an O vacancy near the interface of amorphous Al2O3 on amorphous SiO2, 2.6 Å into the amorphous Al2O3 from interface 1 by HISS (remark: one site in one model; one charge is only metastable; the glass itself may hold the carrier; the same calculation in HSE06 missed its lab check) => (0/-1) charge transition level above the VBM of amorphous Al2O3 6.83 eV
diamond-cubic Ge (Fd-3m), vanadium (V, which isn't a vacancy) on Ge's site, at the measured lattice, charge -1, spin 1, about Td symmetry, nucleus: Ge with 3 Ge at 2.44 Å and 1 V at 2.47 Å, 2.47 Å from the atom with the most spin, mean of 4 alike by r2SCAN on HSE06 geometries => spin density integrated over the atom's Voronoi cell -0.032 electrons
the aqueous cleavage of the Si-Si bond of Si(SiH3)F2-SiH3 (a cluster model of silicon) by F⁻, 4 further explicit waters, etchant at 1 mol/L, associative path by DLPNO-CCSD(T)/CBS//B3LYP-D4 plus ωB97M-V/SMD solvation (remark: this method missed its lab check) => ΔGRC relative to isolated reactants (T = 25 °C) 31.0 kJ/mol, relative Gibbs energy of intermediate 1 (adduct, 25 °C, separated reactants = 0) -5.5 kJ/mol, Gibbs free energy change at 25 °C from the separated reactants to the second intermediate, with the bond broken and a new group bonded to the central atom 49.5 kJ/mol, TS3 free energy relative to infinitely separated reactants (Si–O bond-forming step with 2 H transfers, T = 25 °C) 60.7 kJ/mol, G(product complex) − G(separated reactants) at 25 °C -128.3 kJ/mol
ZrCp(NMe2)3 adsorbed on fluorinated bixbyite In2O3(111), with 3.4 bridging F per nm², molecular adsorption, coverage 0.56 nm⁻² by HSE06-D3//r2SCAN+rVV10 (remark: not checked against measurements; a bond of the surface opens) => energy of adsorption, negative when adsorption is favorable -2.72 eV
β-Si3N4(0001) with NH2 and NH coverages of 6.0 and 6.0 nm⁻², band of the antisymmetric Si-N stretch of NH2 bonded to two Si (one mode per cell) at the reacting site after the step N-H* + MoCl5 → N-MoCl4* + HCl, 1.5 nm² per periodic cell by rev-vdW-DF2 (remark: not checked against measurements; other bonds also changed, which the equation doesn't show; the product may have lower forms; less sure, as it couples to atoms that were held) => absolute IR intensity A per cell (E-field perpendicular to the surface) 1.7 km/mol
a single Cr adatom on bare CoSi2(111), ending in a Si-Co-Si trilayer by RPBE (remark: the same calculation in r2SCAN+rVV10 missed its lab check on barriers; functionals disagree on its spin) => adatom migration barrier for hopping in the most favourable direction 1.147 eV
surface reaction cyclo[CH2CH2CH2CH2CH2CH2CH2CH](ads) → cyclo[CH2CH2CH2CH2CH2CH2CHCH](ads) + H(ads) on Rh(100) by RPBE//rev-vdW-DF2 (remark: not checked against measurements) => surface reaction energy ΔE, each adsorbate in its own cell -0.54 eV
free-standing rs-GaN(110) (bulk space group Fm-3m, thickness of 10 cation layers), double-sided adsorption, 5 H2O per side per (2×2) cell of 50 Å² by r2SCAN+rVV10 (remark: not checked against measurements) => average cation Bader charge in cation layer 1 from the surface (averaged over both surfaces) 1.81 e, average cation Bader charge in cation layer 2 from the surface (averaged over both surfaces) 1.78 e, average cation Bader charge in cation layer 3 from the surface (averaged over both surfaces) 1.74 e, average cation Bader charge in cation layer 4 from the surface (averaged over both surfaces) 1.73 e, average cation Bader charge in cation layer 5 from the surface (averaged over both surfaces) 1.73 e
hydroxylated β-Ga2O3(010) with 5.8 terminal and 5.8 bridging OH/nm², reaction OH* + N2H4 → NHNH2* + H2O (surface group's replacement), in-plane supercell area 1.37 nm² by transition-state theory on rev-vdW-DF2//r2SCAN+rVV10 (remark: not checked against measurements; the barrier may be largely the molecule's release from another site; the products lie above the transition state) => log10(rate/s⁻¹) per free site from the gas at 1 Torr, 300 °C 3.2, log10(rate/s⁻¹) per free site from the gas at 1 Torr, 400 °C 2.9, base-10 logarithm of the rate constant (s⁻¹) at 100 °C, with the adsorbed state as the initial state -0.4, base-10 logarithm of the rate constant (s⁻¹) at 200 °C, with the adsorbed state as the initial state 2.4, base-10 logarithm of the rate constant (s⁻¹) at 300 °C, with the adsorbed state as the initial state 4.2, base-10 logarithm of the rate constant (s⁻¹) at 400 °C, with the adsorbed state as the initial state 5.4
zinc blende Si0.5Ge0.5, Cr dopant on a Si site, an ordered alloy, charge -1, spin 3/2, about C3v symmetry, nucleus: Si with 4 Ge at 2.37 to 2.40 Å, 4.07 Å from the atom with the most spin, mean of 3 alike by r2SCAN on HSE06 geometries (remark: may be spin-contaminated; the isotropic part lacks core polarization) => isotropic ²⁹Si hyperfine parameter A_iso -15.9 MHz, axial component b of the ²⁹Si hyperfine tensor (A∥ = a + 2b) -0.95 MHz
bare Ag(111) surface, ordered monolayer of the carboxylic acid C12H24O3 (R-COOH → RCOO* + ½ H2, R = 11-hydroxyundecyl) by BEEF-vdW on rev-vdW-DF2 geometries (remark: not checked against measurements; a small difference, which magnifies errors) => incremental reaction energy per added molecule (3.97 → 4.63 nm⁻², negative if exothermic) -1.2 eV, incremental reaction energy per added molecule (4.63 → 5.56 nm⁻², negative if exothermic) -0.2 eV
GaAlAs2 (space group P-4m2) with 12.5% of the Al atoms replaced by Mg (1.4×10²¹ cm⁻³), non-SOC calculation, ordered alloy host at its undoped r2SCAN lattice constants, periodic neutral impurity array by r²SCAN (remark: not checked against measurements) => hole Fermi energy measured down from the top of the valence band 0.247 eV, EC − EF 1.658 eV